First-principles data

3C-carborundum, manganese replacing carbon, charge +2, 3 unpaired electrons, Mn relaxed off the site, like an interstitial beside a vacancy by PBEsol (partly with r2SCAN force constants) + T-matrix (remark: not checked against measurements; the defect's scattering is probably a little low; a charged defect's resonance can depend on the cell's size; leaves out scattering by the defect's spin or reorientation; from a small supercell, whose images affect the defect strongly) → first (lowest) phonon-scattering resonance frequency, from phase shifts, whether sharp or broad 3.7 THz